Computed values

formula	space group	functional	result
NiRhF4	P-1, No. 2	r2SCAN+U shifted to the HSE06 gap	refractive index at 589 nm (at 39° from b) 1.77; refractive index at 589 nm (at 45° from a) 1.81; refractive index at 589 nm (at 43° from c) 2.22
ScPd9Te2	P4/mmm, No. 123	r2SCAN	theoretical band gap with spin-orbit coupling 0.00 eV
CaMgSnO4	Imma	HSE06	theoretical least direct gap 4.34 eV; theoretical band gap with spin-orbit coupling 4.22 eV; theoretical least direct gap with spin-orbit coupling 4.34 eV
Rb3TlCu2F9	P-3m1, No. 164	r2SCAN	nearest neighbours (Cu–F) 2.00 Å; nearest neighbours (Tl–F) 2.34 Å; nearest neighbours (Rb–F) 2.96 Å
LiPuIr	P4/nmm, No. 129	r2SCAN	volume 19 Å³ per atom
Zn2(SO3)(SO4)	P-1, No. 2	r2SCAN shifted to the HSE06 gap	onset of direct absorption at 1 per μm 5.45 eV; theoretical onset above band gap 0.18 eV; onset of direct absorption at 10 per μm 6.50 eV; direct absorption at 589 nm 0.00 per μm; efficiency of an ideal solar cell 0.5 μm thick by direct absorption 0.0 %
BaCaCuF6	Imma	r2SCAN	volume 15 Å³ per atom
Zr3Ni6As5	Pmmn, No. 59	r2SCAN	nearest neighbours (Ni–As) 2.27 Å; nearest neighbours (Zr–As) 2.78 Å
Tl4WO5	I4/m, No. 87	r2SCAN shifted to the HSE06 gap	refractive index at long wavelengths 2.65; electronic permittivity 7.01; refractive index at 589 nm 2.89; birefringence at long wavelengths 0.004; birefringence at 589 nm 0.022; onset of direct absorption at 1 per μm 2.79 eV
Ba3Pd4Al7	C2/m, No. 12	r2SCAN	resistivity times mean free path along worst axis 43.7 ×10⁻¹⁶ Ω m²
LaRh2Bi	R-3m, No. 166	r2SCAN	plasma frequency 4.95 eV; rms Fermi velocity 5.54 ×10⁵ m/s; resistivity times mean free path 11.7 ×10⁻¹⁶ Ω m²; lowest plasma frequency 3.01 eV; highest plasma frequency 5.67 eV; resistivity times mean free path along best axis 8.89 ×10⁻¹⁶ Ω m²
BaCuCmO2(BO3)	P4bm, No. 100	r2SCAN+U	nearest neighbours (B–O) 1.38 Å; nearest neighbours (Cu–O) 1.94 Å; nearest neighbours (Cm–O) 2.47 Å; nearest neighbours (Ba–O) 2.79 Å